DFT results

We ran DFT-r2SCAN on the (10$\bar{1}$2) LaPd$_2$In surface (P6$_3$/mmc) and found that its surface energy σ is 1.04 J/m².